Computed values

formula  space group  method  intraband plasma energy ħω_p [eV]
SnPt3Mg3Sb2  Imm2, orthorhombic  r²SCAN, from the optical spectrum  5.71